Simulation summary

| Compound | System | Method | Remark | Result |
|---|---|---|---|---|
| amorphous In-Ga-Zn oxide (In:Ga:Zn = 1:1:4) | O atom (bonded to 2 Ga and 2 Zn; to 2 Ga and 1 Zn without the defect; 3.35 Å from the defect) at interstitial H (charge -1; as a hydroxyl; nearest metals Zn at 2.3 Å, Zn at 2.5 Å, Zn at 2.5 Å, Zn at 2.6 Å and Ga at 2.9 Å) | LAK on r2SCAN geometries | such values missed their lab check; a learned potential made the glass; it may ionize in a larger cell; metals trap two of the electrons, and in HSE06 such forms are almost never as stable as charge +1; includes a lasting rearrangement of the glass | C_Q(¹⁷O) 4.30 MHz |
| a-GaZnO (Ga:Zn = 1:2) | O atom (bonded to 2 Ga and 1 Zn; 2.88 Å from the defect) at an O vacancy (charge +2; the missing O was bonded to 2 Ga and 2 Zn; nearest metals Zn at 2.1 Å, Ga at 2.5 Å, Ga at 2.6 Å, Ga at 2.6 Å and Zn at 2.7 Å) | DFT (r2SCAN) | such values missed their lab check; a learned potential made the glass | C_Q(¹⁷O) 4.56 MHz; electric-field-gradient (EFG) asymmetry η 0.22 |
| a-InGaZnO (In:Ga:Zn = 3:1:1) | O atom (bonded to 2 In, 1 Ga and 1 Zn; 2.73 Å from the defect) at an O vacancy (charge +2; the missing O was bonded to 3 In; nearest metals In at 2.4 Å, In at 2.5 Å, In at 3.0 Å, Zn at 3.1 Å and In at 3.2 Å) | DFT (r2SCAN) | such values missed their lab check; a learned potential made the glass | C_Q(¹⁷O) 2.64 MHz; electric-field-gradient (EFG) asymmetry η 0.65 |
| amorphous In-Ga oxide (In:Ga = 2:1) | O atom (bonded to 3 In and 1 Ga; 3.82 Å from the defect) at an O vacancy (charge 0; the missing O was bonded to 1 In and 2 Ga; nearest metals Ga at 1.7 Å, Ga at 2.0 Å, In at 2.4 Å, In at 2.9 Å and Ga at 3.7 Å) | LAK on r2SCAN geometries | such values missed their lab check; a learned potential made the glass; it may ionize in a larger cell | C_Q(¹⁷O) 2.33 MHz |
| amorphous In-Ga-Zn oxide (In:Ga:Zn = 1:4:1) | O atom (bonded to 1 In and 3 Ga; 3.14 Å from the defect) at an O vacancy (charge +2; the missing O was bonded to 1 In and 2 Ga; nearest metals Ga at 2.6 Å, In at 2.6 Å, Ga at 2.8 Å, Ga at 3.0 Å and Ga at 3.2 Å) | HSE06 on r2SCAN geometries | such values missed their lab check; a learned potential made the glass; the sign means little, as η is near 1 | C_Q(¹⁷O) -2.97 MHz |
| amorphous In-Ga oxide (In:Ga = 1:1) | O atom (bonded to 2 In and 2 Ga; 2.97 Å from the defect) at interstitial H (charge +1; as a hydroxyl; nearest metals Ga at 2.4 Å, Ga at 2.5 Å, In at 2.6 Å, In at 2.6 Å and In at 2.7 Å) | LAK on r2SCAN geometries | such values missed their lab check; a learned potential made the glass | C_Q(¹⁷O) -2.32 MHz |
| a-InGaZnO (In:Ga:Zn = 1:3:2) | O atom (bonded to 1 In, 1 Ga and 2 Zn; 3.81 Å from the defect) at interstitial H (charge +1; as a hydroxyl; nearest metals Ga at 2.4 Å, Ga at 2.5 Å, Ga at 2.5 Å, Zn at 2.6 Å and In at 3.1 Å) | DFT (r2SCAN) | such values missed their lab check; a learned potential made the glass | C_Q(¹⁷O) -2.17 MHz; electric-field-gradient (EFG) asymmetry η 0.53 |
| a-InGaZnO (In:Ga:Zn = 2:1:2) | O atom (bonded to 1 In, 1 Ga and 2 Zn; 2.85 Å from the defect) at an O vacancy with one H 3.5 Å away (charge -1; as H on metal; the missing O was bonded to 2 In and 1 Zn; the metals nearest to the vacant site are In at 1.6 Å, Zn at 1.7 Å, Zn at 1.8 Å, In at 3.6 Å and Zn at 4.0 Å) | HSE06 on r2SCAN geometries | such values missed their lab check; a learned potential made the glass; metals trap two of the electrons, and in HSE06 such forms are almost never as stable as charge +1 | C_Q(¹⁷O) 1.78 MHz |
| am-In2O3 | O atom (bonded to 4 In at 2.14 to 2.48 Å), defect-free, quenched sample 7 | LAK on r2SCAN geometries | such values missed their lab check; a learned potential made the glass | C_Q(¹⁷O) 4.98 MHz |
| a-InZnO (In:Zn = 2:1) | O atom (bonded to 2 In and 2 Zn; 3.86 Å from the defect) at interstitial H (charge -1; as a hydroxyl; nearest metals In at 2.5 Å, Zn at 2.5 Å, In at 2.6 Å, In at 2.7 Å and In at 3.0 Å) | LAK on r2SCAN geometries | such values missed their lab check; a learned potential made the glass; it may ionize in a larger cell; metals trap two of the electrons, and in HSE06 such forms are almost never as stable as charge +1 | C_Q(¹⁷O) -2.81 MHz |
| a-InGaZnO (In:Ga:Zn = 1:2:1) | O atom (bonded to 1 In, 2 Ga and 1 Zn; 3.58 Å from the defect) at interstitial H (charge -1; as H on metal; nearest metals Ga at 1.6 Å, In at 2.1 Å, Zn at 2.9 Å, Zn at 3.4 Å and Zn at 3.4 Å) | HSE06 on r2SCAN geometries | such values missed their lab check; a learned potential made the glass; usually not the lowest form at this charge; includes a lasting rearrangement of the glass | C_Q(¹⁷O) 4.08 MHz |
| amorphous In-Zn oxide (In:Zn = 1:2) | O atom (bonded to 4 Zn; 2.44 Å from the defect) at interstitial H (charge +1; as a hydroxyl; nearest metals Zn at 2.4 Å, Zn at 2.4 Å, Zn at 2.5 Å, Zn at 2.6 Å and In at 2.8 Å) | HSE06 on r2SCAN geometries | such values missed their lab check; a learned potential made the glass | C_Q(¹⁷O) -2.68 MHz |
| a-GaZnO (Ga:Zn = 1:1) | O atom (bonded to 1 Ga and 2 Zn; 2.37 Å from the defect) at an O vacancy (charge +2; the missing O was bonded to 2 Ga and 2 Zn; nearest metals Ga at 1.8 Å, Ga at 2.0 Å, Zn at 2.1 Å, Zn at 2.6 Å and Zn at 3.4 Å) | HSE06 on r2SCAN geometries | such values missed their lab check; a learned potential made the glass | C_Q(¹⁷O) 5.16 MHz |
| a-GaZnO (Ga:Zn = 1:5) | O atom (bonded to 1 Ga and 2 Zn; 3.68 Å from the defect) at an O vacancy with one H 2.5 Å away (charge -1; as H on metal; the missing O was bonded to 1 Ga and 3 Zn; the metals nearest to the vacant site are Ga at 1.6 Å, Zn at 1.6 Å, Zn at 1.7 Å, Zn at 2.5 Å and Ga at 3.2 Å) | DFT (r2SCAN) | such values missed their lab check; a learned potential made the glass; metals trap two of the electrons, and in HSE06 such forms are almost never as stable as charge +1 | C_Q(¹⁷O) 5.25 MHz; electric-field-gradient (EFG) asymmetry η 0.65 |
| a-InGaO (In:Ga = 1:2) | O atom (bonded to 1 In and 2 Ga at 1.86 to 2.19 Å), defect-free, quenched sample 5 | r2SCAN with semicore states | such values missed their lab check; a learned potential made the glass | C_Q(¹⁷O) 6.16 MHz |
| amorphous In-Ga oxide (In:Ga = 3:1) | O atom (bonded to 4 In at 2.12 to 2.52 Å), defect-free, quenched sample 8 | r2SCAN with semicore states | such values missed their lab check; a learned potential made the glass | C_Q(¹⁷O) 2.10 MHz |